{"compound": "Li₂TiMoO₆", "space_group": "R3", "system": "+3% (112̄0) biaxial strain", "method": "GGA-PBE", "remark": "doubtful", "conduction-band effective mass [m_0]": 1.93}
{"compound": "LaAlO₃", "space_group": "Imma", "system": "+2% axial strain along [001] at fixed cross-section", "method": "GGA-PBEsol", "conduction-band effective mass [m_0]": 0.67}
{"compound": "GeSi3", "space_group": "P2/m", "system": "+0.5% uniaxial strain along [100]", "method": "GGA-PBE", "remark": "doubtful: the gap is so narrow that the bands may be inverted", "conduction-band effective mass [m_0]": 0.27}
{"compound": "CsCl-type CsAu", "space_group": "Pm-3m", "system": "+1.2% uniaxial strain along [001]", "method": "GGA-PBE", "remark": "doubtful", "conduction-band effective mass [m_0]": 0.27}
{"compound": "W2Mo2STe7", "space_group": "Pm", "system": "+1% uniaxial strain along [100]", "method": "DFT-LDA", "conduction-band effective mass [m_0]": 0.62}
{"compound": "Pb₄SSeTe₂", "space_group": "Pmm2", "system": "+1.6% (010) biaxial strain, out-of-plane dimension fixed", "method": "r²SCAN", "conduction-band effective mass [m_0]": 0.16}
{"compound": "Li₂NbAsO₆", "space_group": "R3", "system": "uniaxially strained by +3% along [0001]", "method": "GGA-PBEsol", "conduction-band effective mass [m_0]": 1.06}
{"compound": "CdZn₄Te₅", "space_group": "I4̄m2", "method": "DFT-LDA", "conduction-band effective mass [m_0]": 0.08}
{"compound": "Ga4Al2P3Sb3", "space_group": "P-4m2", "system": "+1.2% uniaxial strain along [110]", "method": "GLLB-SC", "conduction-band effective mass [m_0]": 0.09}
{"compound": "MgCd₂S₃", "space_group": "Imm2", "system": "in the MgCd₂Se₃ lattice", "method": "GGA-PBEsol", "conduction-band effective mass [m_0]": 0.15}
{"compound": "YGe₂SbTe₅", "space_group": "P3m1", "system": "pressure: 4 GPa", "method": "GGA-PBE", "remark": "doubtful", "conduction-band effective mass [m_0]": 0.17}
{"compound": "HfWO5", "space_group": "Pmn21", "method": "GGA-PBE", "conduction-band effective mass [m_0]": 0.76}
{"compound": "Li₂SrGeS₄", "space_group": "I4̄2m", "system": "+1.6% (001) biaxial strain", "method": "GLLB-SC", "conduction-band effective mass [m_0]": 0.49}
{"compound": "Mg₂InAl₃O₈", "space_group": "Cm", "system": "-0.8% (100) biaxial strain", "method": "GGA-PBEsol", "conduction-band effective mass [m_0]": 0.33}
{"compound": "ZrGe2Si3N8", "space_group": "C2", "method": "rSCAN", "conduction-band effective mass [m_0]": 0.46}
{"compound": "PbHgTe2", "space_group": "P3m1", "method": "GGA-PBE", "conduction-band effective mass [m_0]": 0.10}